formula	symmetry	system	theory	remark	WF [eV]
Rh3Al4	R-3m	(0001) surface, 6.7 Å film	r²SCAN	-	4.36
(010) ordered NbAs₀.₅P₀.₅ surface	Imm2, #44	film thickness 15.3 Å	rMS-RPBEl	-	4.44
Y3GeC	Cmcm	(100) surface, 7.4 Å film	LDA	doubtful: the cells may differ in a second way, such as a distortion that only some of them made, so their differences needn't come from the stated change	2.89
Mn2CoNi	I-4m2	(100) surface, 7.0 Å film	HSE06	doubtful	3.91
TlMoOI₄	C2, #5	nanosheet, N = 3 layers	LDA	not the ground state	5.41
(110) HgEu surface	Pm3̄m, #221	film thickness 10.7 Å	PBEsol	-	3.03
(110) Al₅Ni₄Co surface	C2/m, #12	film thickness 7.6 Å	SCAN+rVV10	-	4.68
(100) InRh₃Mg₂ surface	Cmmm, #65	film thickness 11.0 Å	r2SCAN+D3(BJ)	-	4.40
(112̄0) AlCrTi₄N₂ surface	P6̄m2, #187	film thickness 5.9 Å	HSE06	doubtful: this k-mesh is coarse for a metal	3.10
Ge6SiC	Cm	(010) surface, 5.6 Å film	r²SCAN	-	5.02
V3Te2	I4/mmm	sheet, 2 layers	HISS+SOC	-	4.05
HfTaS2Se2	P2/m	sheet, 1 layer	LDA	doubtful	5.26
Ta5W4Ru	-	(110) film, about 9 Å thick, with Co for the outermost Ru	HSEsol	-	4.93
Al₄CuCoRu₂	-	(110) thin film, around 8 Å in thickness	LDA	-	4.83
Ta2WMn	-	(100) film, about 9 Å thick ({110} on the underlying cubic axes), with Fe for the outermost Mn	HSE06	-	4.75
(100) Zn₂AuMn surface	I4̄m2, #119	film thickness 8.0 Å	vdW-DF2	-	4.13
Au₄BaAs₂	-	(100) thin film, about 12 Å thick, orientation given in the ordered crystal's axes, with copper in place of the outermost gold	HSE06	-	4.60
CoNi5	P4/mmm	(101) surface, 9.5 Å film	PBEsol	-	4.72
BaPt4Si4	I4/m	(100) surface, 4.2 Å film	HSE06	-	4.56
YRu4Sn6	I-42m	(001) surface, 14.7 Å film	r²SCAN	-	4.73
Zr3O	-	(10-10) film, about 8 Å thick, with C for the outermost O	r²SCAN	-	3.00
(010) Al₆CuCo₅ surface	Cmmm, #65	film thickness 18.2 Å	PBEsol	-	4.80
(101) CuDyOSe surface	P4/nmm, #129	film thickness 3.5 Å	PBEsol	not the ground state	4.08
(100) Zr₂Sb surface	I4/mmm, #139	film thickness 6.1 Å	TM	-	3.64